Computed values

DFT-LDA predicts that ordered MoSe0.5Te1.5 (space group P-6m2, No. 187) (ordered, space group P3m1, 15% unlike pairs) (remark: doubtful) has a hole eff. mass (directional harmonic avg.) of 0.961 m0.